First-principles data

In-Ga-O in the amorphous phase (In:Ga at. ratio 1:2), O atom (bonded to 1 In and 2 Ga at 1.82 to 2.10 Å), pristine, quenched model 7 / HSE06 on r2SCAN geometries (remark: such values missed their lab check; a learned potential made the glass) / C_Q(¹⁷O) 7.23 MHz
In-Ga-O in the amorphous phase (In:Ga at. ratio 2:1), O atom (bonded to 1 In and 2 Ga at 1.87 to 2.17 Å), pristine, quenched model 5 / r2SCAN meta-GGA (remark: such values missed their lab check; a learned potential made the glass) / C_Q(¹⁷O) 5.18 MHz / quadrupole asymmetry parameter η 0.49
amorphous In-Ga-Zn oxide (In:Ga:Zn = 2:1:3), O atom (bonded to 1 Ga and 2 Zn; to 2 In and 1 Zn without the defect; 2.71 Å from the defect) at interstitial H (charge -1; as a hydroxyl; nearest metals Zn at 2.3 Å, Zn at 2.4 Å, Zn at 2.5 Å, Zn at 2.6 Å and In at 2.8 Å) / HSE06 on r2SCAN geometries (remark: such values missed their lab check; a learned potential made the glass; metals trap two of the electrons, and in HSE06 such forms are almost never as stable as charge +1; includes a lasting rearrangement of the glass) / C_Q(¹⁷O) -3.22 MHz
Ga-Zn-O in the amorphous phase (Ga:Zn at. ratio 2:1), O atom (bonded to 1 Ga and 3 Zn; 3.90 Å from the defect) at interstitial H (charge -1; as a hydroxyl; nearest metals Ga at 2.2 Å, Ga at 2.2 Å, Zn at 2.4 Å, Ga at 2.9 Å and Ga at 3.1 Å) / HSE06 on r2SCAN geometries (remark: such values missed their lab check; a learned potential made the glass; metals trap two of the electrons) / C_Q(¹⁷O) -1.57 MHz
In-Zn-O in the amorphous phase (In:Zn at. ratio 1:5), O atom (bonded to 4 Zn; 2.96 Å from the defect) at an O vacancy holding one H (charge +1; as H on metal; the missing O was bonded to 2 In and 1 Zn; nearest metals Zn at 2.0 Å, In at 2.1 Å, In at 2.5 Å, Zn at 2.8 Å and Zn at 3.2 Å) / r2SCAN meta-GGA (remark: such values missed their lab check; a learned potential made the glass) / C_Q(¹⁷O) -2.45 MHz / quadrupole asymmetry parameter η 0.79
In-Zn-O in the amorphous phase (In:Zn at. ratio 5:1), O atom (bonded to 4 In; 2.76 Å from the defect) at interstitial H (charge +1; as a hydroxyl; nearest metals Zn at 2.3 Å, Zn at 2.3 Å, In at 2.5 Å, In at 2.6 Å and In at 2.7 Å) / HSE06 on r2SCAN geometries (remark: such values missed their lab check; a learned potential made the glass; the sign means little, as η is near 1) / C_Q(¹⁷O) -2.68 MHz
amorphous In-Ga-Zn oxide (In:Ga:Zn = 3:2:1), O atom (bonded to 2 In and 1 Zn; 3.50 Å from the defect) at interstitial H (charge -1; as a hydroxyl; nearest metals Zn at 2.2 Å, Zn at 2.4 Å, Zn at 2.5 Å, In at 3.0 Å and In at 3.1 Å) / r2SCAN meta-GGA (remark: such values missed their lab check; a learned potential made the glass; the structure isn't a minimum in HSE06; it may ionize in a larger cell; metals trap two of the electrons, and in HSE06 such forms are almost never as stable as charge +1) / C_Q(¹⁷O) 5.39 MHz / quadrupole asymmetry parameter η 0.28
amorphous In-Zn oxide (In:Zn = 2:1), O atom (bonded to 4 In at 2.15 to 2.28 Å), defect-free, quenched sample 7 / r2SCAN meta-GGA (remark: such values missed their lab check; a learned potential made the glass) / C_Q(¹⁷O) 2.28 MHz / quadrupole asymmetry parameter η 0.41
amorphous 1:4:1 indium-gallium-zinc oxide, O atom (bonded to 3 Ga; 3.15 Å from the defect) at interstitial H (charge -1; as a hydroxyl; nearest metals Ga at 2.4 Å, Zn at 2.5 Å, Ga at 2.8 Å, In at 2.8 Å and Zn at 3.0 Å) / r2SCAN meta-GGA (remark: such values missed their lab check; a learned potential made the glass; metals trap two of the electrons, and in HSE06 such forms are almost never as stable as charge +1) / C_Q(¹⁷O) 5.00 MHz / quadrupole asymmetry parameter η 0.55
amorphous 2:3:1 indium-gallium-zinc oxide, O atom (bonded to 1 In and 2 Ga; 3.22 Å from the defect) at an O vacancy with one H 2.1 Å away (charge -1; as H on metal; the missing O was bonded to 1 In and 2 Ga; the metals nearest to the vacant site are Ga at 1.6 Å, Ga at 1.6 Å, In at 2.3 Å, Ga at 3.5 Å and Ga at 3.8 Å) / HSE06 on r2SCAN geometries (remark: such values missed their lab check; a learned potential made the glass; metals trap two of the electrons, and in HSE06 such forms are almost never as stable as charge +1) / C_Q(¹⁷O) 6.37 MHz
In-Zn-O in the amorphous phase (In:Zn at. ratio 1:2), O atom (bonded to 4 Zn at 1.90 to 2.10 Å), pristine, quenched model 5 / r2SCAN meta-GGA (remark: such values missed their lab check; a learned potential made the glass) / C_Q(¹⁷O) 1.84 MHz / quadrupole asymmetry parameter η 0.49
InGaZnO₄ (amorphous, quench rate = 3 K/ps), O atom (bonded to 2 In and 1 Zn; to 2 In, 1 Ga and 1 Zn without the defect; 2.95 Å from the defect) at an O vacancy with one H 2.1 Å away (charge -1; as H on metal; the missing O was bonded to 2 In, 1 Ga and 1 Zn; the metals nearest to the vacant site are In at 1.3 Å, In at 2.1 Å, Ga at 2.3 Å, Zn at 2.7 Å and Ga at 3.4 Å) / LAK on r2SCAN geometries (remark: such values missed their lab check; a learned potential made the glass; metals trap two of the electrons, and in HSE06 such forms are almost never as stable as charge +1) / C_Q(¹⁷O) -2.63 MHz
In-Ga-O in the amorphous phase (In:Ga at. ratio 1:5), O atom (bonded to 1 In and 3 Ga at 1.92 to 2.27 Å), pristine, quenched model 7 / HSE06 on r2SCAN geometries (remark: such values missed their lab check; a learned potential made the glass) / C_Q(¹⁷O) -1.96 MHz
Ga-Zn-O in the amorphous phase (Ga:Zn at. ratio 5:1), O atom (bonded to 2 Ga and 1 Zn; 2.49 Å from the defect) at an O vacancy holding two H (charge 0; as two H on metals; the missing O was bonded to 3 Ga; nearest metals Ga at 1.7 Å, Ga at 1.9 Å, Ga at 2.3 Å, Ga at 3.3 Å and Ga at 3.4 Å) / LAK on r2SCAN geometries (remark: such values missed their lab check; a learned potential made the glass) / C_Q(¹⁷O) 5.68 MHz
amorphous In-Zn oxide (In:Zn = 1:3), O atom (bonded to 2 In and 2 Zn; to 3 In and 2 Zn without the defect; 2.79 Å from the defect) at an O vacancy with one H 3.4 Å away (charge -1; as H on metal; the missing O was bonded to 3 In and 1 Zn; the metals nearest to the vacant site are In at 1.7 Å, Zn at 2.0 Å, Zn at 2.2 Å, Zn at 2.7 Å and Zn at 3.0 Å) / HSE06 on r2SCAN geometries (remark: such values missed their lab check; a learned potential made the glass; it may ionize in a larger cell; metals trap two of the electrons, and in HSE06 such forms are almost never as stable as charge +1) / C_Q(¹⁷O) 3.07 MHz
amorphous Ga-Zn oxide (Ga:Zn = 1:1), O atom (bonded to 2 Ga and 1 Zn; 1.71 Å from the defect) at interstitial H (charge -1; as a hydroxyl; nearest metals Zn at 2.4 Å, Ga at 2.5 Å, Ga at 2.6 Å, Zn at 2.7 Å and Ga at 3.0 Å) / r2SCAN meta-GGA (remark: such values missed their lab check; a learned potential made the glass; metals trap two of the electrons; includes a lasting rearrangement of the glass) / C_Q(¹⁷O) 3.85 MHz / quadrupole asymmetry parameter η 0.50
Ga-Zn-O in the amorphous phase (Ga:Zn at. ratio 1:5), O atom (bonded to 3 Zn at 1.91 to 1.96 Å), pristine, quenched model 4 / HSE06 on r2SCAN geometries (remark: such values missed their lab check; a learned potential made the glass) / C_Q(¹⁷O) 3.83 MHz
amorphous Ga2O3, O atom (bonded to 3 Ga; 2.65 Å from the defect) at an O vacancy holding two H (charge 0; as two H on metals; the missing O was bonded to 3 Ga; nearest metals Ga at 1.9 Å, Ga at 2.2 Å, Ga at 2.6 Å, Ga at 2.7 Å and Ga at 2.9 Å) / HSE06 on r2SCAN geometries (remark: such values missed their lab check; a learned potential made the glass) / C_Q(¹⁷O) 4.75 MHz
amorphous 1:2:1 indium-gallium-zinc oxide, O atom (bonded to 1 Ga and 2 Zn at 1.82 to 1.93 Å) (the higher in coupling of 2 such), pristine, quenched model 6 / HSE06 on r2SCAN geometries (remark: such values missed their lab check; a learned potential made the glass) / C_Q(¹⁷O) 5.98 MHz
In-Zn-O in the amorphous phase (In:Zn at. ratio 1:1), O atom (bonded to 4 In; 2.91 Å from the defect) at an O vacancy holding one H (charge +1; as H on metal; the missing O was bonded to 2 In and 2 Zn; nearest metals Zn at 1.9 Å, In at 2.1 Å, Zn at 2.6 Å, In at 3.0 Å and In at 3.6 Å) / LAK on r2SCAN geometries (remark: such values missed their lab check; a learned potential made the glass) / C_Q(¹⁷O) -1.68 MHz
amorphous 2:1:1 indium-gallium-zinc oxide, O atom (bonded to 3 In and 1 Ga; 3.12 Å from the defect) at an O vacancy holding one H (charge -1; as H on metal; the missing O was bonded to 3 In and 1 Zn; nearest metals In at 1.8 Å, In at 2.1 Å, Zn at 2.2 Å, In at 2.3 Å and Ga at 3.2 Å) / HSE06 on r2SCAN geometries (remark: such values missed their lab check; a learned potential made the glass; it may ionize in a larger cell; metals trap two of the electrons, and in HSE06 such forms are almost never as stable as charge +1) / C_Q(¹⁷O) 2.36 MHz
amorphous 5:1:6 indium-gallium-zinc oxide, O atom (bonded to 1 In and 3 Zn; 3.78 Å from the defect) at an O vacancy holding one H (charge +1; as H on metal; the missing O was bonded to 4 Zn; nearest metals Zn at 1.9 Å, Zn at 1.9 Å, Zn at 1.9 Å, Zn at 2.2 Å and Ga at 3.4 Å) / LAK on r2SCAN geometries (remark: such values missed their lab check; a learned potential made the glass) / C_Q(¹⁷O) -2.74 MHz
amorphous 1:1:2 indium-gallium-zinc oxide, O atom (bonded to 1 In and 2 Zn; 3.18 Å from the defect) at an O vacancy (charge +2; the missing O was bonded to 1 In and 2 Ga; nearest metals Ga at 1.8 Å, In at 2.4 Å, Ga at 2.7 Å, Ga at 3.2 Å and In at 3.6 Å) / r2SCAN meta-GGA (remark: such values missed their lab check; a learned potential made the glass) / C_Q(¹⁷O) -3.87 MHz / quadrupole asymmetry parameter η 0.56
amorphous 4:1:1 indium-gallium-zinc oxide, O atom (neighbours Ga at 1.96 Å (which has 5 O), In at 2.19 Å (6 O), In at 2.19 Å (5 O), In at 2.32 Å (7 O); 3.99 Å from the defect) at an O vacancy with one H 2.6 Å away (charge -1; as H on metal; the missing O was bonded to 3 In and 1 Zn; the metals nearest to the vacant site are Ga at 1.7 Å, In at 1.7 Å, In at 2.5 Å, In at 2.9 Å and Zn at 3.2 Å) / HSE06 on r2SCAN geometries (remark: such values missed their lab check; a learned potential made the glass; metals trap two of the electrons, and in HSE06 such forms are almost never as stable as charge +1; the sign means little, as η is near 1) / C_Q(¹⁷O) -2.39 MHz / quadrupole asymmetry parameter η 0.94